Simulation summary

- Cr5Se6S2 (space group No. 12), (20-1)-oriented surface: r2SCAN meta-GGA work function 5.10 eV
- Ca3Pd2Ga2 (space group No. 57), (110)-oriented surface: DFT (PBEsol) work function 3.19 eV
- YNiIn2 (space group No. 63), (021)-oriented surface, no spin: r2SCAN meta-GGA work function 3.80 eV
- ZnTi4N3 (space group No. 63), (170)-oriented surface: r2SCAN meta-GGA work function 3.06 eV
- SmMn6Sn6 (space group No. 191), (10-11)-oriented surface: r2SCAN meta-GGA work function 4.34 eV
- LaAu2Zn3 (space group No. 191), (11-20)-oriented surface: r2SCAN meta-GGA work function 3.84 eV
- Ca2LaRh (space group No. 63), (041)-oriented surface: r2SCAN meta-GGA work function 2.72 eV
- TmTaB4 (space group No. 55), (110)-oriented surface: r2SCAN meta-GGA work function 4.10 eV
- Co3Al2Si (space group No. 123), (102)-oriented surface: r2SCAN meta-GGA work function 4.77 eV
- YWN2 (space group No. 62), (110)-oriented surface: r²SCAN+rVV10 work function 3.51 eV
- MgAg6Sn (space group No. 123), (101)-oriented surface: r2SCAN meta-GGA work function 4.11 eV
- Hf2ZrCo9 (space group R-3m), (01-12) surface: r2SCAN meta-GGA work function 4.15 eV
- TiTa4B6 (space group No. 65), (101)-oriented surface: r2SCAN meta-GGA work function 4.27 eV
- Sc5SiTe4 (space group I4/m), (110) surface: r²SCAN+rVV10 work function 3.38 eV
- LuWN2 (space group No. 62), (102)-oriented surface: r²SCAN+rVV10 work function 2.93 eV
- Y10Ge3Bi3 (space group No. 189), (10-10)-oriented surface: r2SCAN meta-GGA work function 3.86 eV
- YNi2Ga5 (space group No. 71), (100)-oriented surface, no spin: r2SCAN meta-GGA work function 4.45 eV
- Sc5SbTe5 (space group No. 12), (010)-oriented surface: r2SCAN meta-GGA work function 3.76 eV
- Au2ZnAl2 (space group No. 164), (11-20)-oriented surface: r2SCAN meta-GGA work function 4.69 eV
- Ti3N2 (space group No. 167), (01-15)-oriented surface: r2SCAN meta-GGA work function 3.18 eV
- ZrTaOs (space group Imma), (211) surface: r2SCAN meta-GGA work function 4.12 eV
- Ti5N2 (space group No. 15), (31-1)-oriented surface: r2SCAN meta-GGA work function 3.05 eV
- Ta3AlC2 MAX phase, (10-10)-oriented surface: r2SCAN meta-GGA work function 3.87 eV
- Rh2HfSi (space group No. 63), (112)-oriented surface: r2SCAN meta-GGA work function 4.60 eV